{"formula": "Ru(0001) with an adlayer of Zn atoms", "case": "slab cell with a surface area of 1.02 nm²", "xc": "r²SCAN+rVV10//rev-vdW-DF2", "remark": "not checked against measurements", "average chemisorption or physisorption energy per adsorbate at 1.0 per nm², negative if bound [eV]": -2.07, "average chemisorption or physisorption energy per adsorbate at 15.7 per nm², negative if bound [eV]": -2.53}